Computed values

crystal, space group, theory, ΔHf [eV atom⁻¹]
Ba3Fe2O5Se, P4/mmm, PBEsol, -2.0
HfPdSe4, P2/m, r2SCAN+rVV10, -0.9